Calculated properties

With r²SCAN, we obtain for CaAl2Ge2 (space group P-3m1) a mean formation energy of a set of vacancies of 2.15 eV.
Calculations on Ga1 Hg12 (space group Im-3, #204) with r2SCAN+rVV10 yield an enthalpy of formation of 0.03 eV per atom.
Calculations on Cr3 Si1 Ta2 (space group P63/mmc, #194) with GGA-PBEsol yield a density of 11.29 g cm⁻³, a decomposition energy ΔE_d (compound minus competing phases) of -71 meV/atom and an electronic DOS g(E_F) of 0.40 per eV per atom.
Calculations on CaPd3O4 (space group Pm-3n) with r²SCAN yield a density of 7.35 g cm⁻³, a decomposition energy ΔE_d (compound minus competing phases) of -104 meV/atom, a cohesive energy of 4.57 eV per atom and an electronic DOS g(E_F) of 0.13 per eV per atom.
Calculations on In1 Ir2 O6 (space group P21/m, #11) with r²SCAN yield a bulk modulus B of 196 GPa.
Calculations on Bi1 Cl6 K1 Mg1 (space group P-31c, #163) with r2SCAN+rVV10 yield an enthalpy of formation of -1.81 eV per atom.
Calculations on CuPtPS2 (space group Cmc21) with r2SCAN+rVV10 yield a magnetic moment per atom of 0.00 μ_B/atom.
Calculations on Ga16 Mg1 Pb7 Se16 Te16 (space group C2, #5) with HSEsol yield an enthalpy of formation of -0.55 eV per atom.
With r2SCANh, we obtain for Zr2GaN (space group P63/mmc) a magnetic moment per atom of 0.00 μ_B/atom.
With r2SCAN+rVV10, we obtain for Ag1 Rb1 Sn3 (space group I4mm, #107) a modulus of rigidity (G) of 14 GPa and a modulus of elasticity in tension of 38 GPa.
With r²SCAN, we obtain for Li1 O8 Ta3 (space group C2/c, #15) a hole polaron level above the VBM of 2.18 eV, a stabilisation energy of the self-trapped hole relative to the delocalised hole of 0.77 eV and an O-centered hole polaron level depth of 2.18 eV.
Calculations on As4 Se8 Si1 (space group P1, #1) with r2SCAN+rVV10 yield a magnetic moment per atom of 0.00 μ_B/atom.
Calculations on the (111) orthorhombic Cr7C3 surface (spin-restricted) with GGA-PBEsol yield a surface energy of 3.36 J/m2.
Calculations on Mg3NiO4 (space group Pm-3m) with HSE yield a theoretical electronic band gap of 5.09 eV.
With r²SCAN, we obtain for the (102) surface of BaZrTe3 (space group Pnma) a surface energy of 0.34 J/m2.
Calculations on K1 N1 O2 (space group P21/c, #14) with r²SCAN yield a magnetic moment per atom of 0.00 μ_B/atom.
With r2SCAN+rVV10, we obtain for I1 La2 Ni2 (space group C2/m, #12) an enthalpy of formation of -0.77 eV per atom.
Calculations on the (111) Fe5 Pd7 surface (space group P4/mmm, #123) with r²SCAN yield an E_vac − E_F of 4.34 eV.
Calculations on GaMoO2 (space group P2/c) with r²SCAN yield a volume of 11.5 Å^3/atom.
With band alignment in G0W0 (on r2SCAN's bands), we obtain for the (110) surface of Sr2CaWO6 (space group I4/m) (remark: from the mean of two faces 0.9 eV apart; about 1.2 eV more on a face of like energy; the crystal distorts in a learned potential) an E_vac − E_VBM (G0W0, lowest-energy surface) of 6.74 eV and a depth of the G0W0 quasiparticle conduction band edge below the vacuum level of 1.63 eV.
With RPBE, we obtain for the (010) Ga2 Ni1 Y1 surface (space group Cmcm, #63) an E_ad of H using RPBE of -0.28 eV, an E_ad of S using RPBE of -2.14 eV and a ΔE_H* − ΔE_S* (RPBE) of 1.87 eV.
Calculations on LuWO4 (space group P2/c) with r2SCAN+U+rVV10 yield a volume of 11.7 Å^3/atom.
Calculations on a neutral vacancy on the oxygen sublattice (V_O) in Fe1 O7 Sr3 Ti1 (space group I4mm, #107) (at the O-rich extreme) with r2SCAN+U yield a formation energy E_f of 1.22 eV.
Calculations on Au6 Se5 Tl4 (space group P31m, #157) with r²SCAN yield a volume of 29.2 Å^3/atom.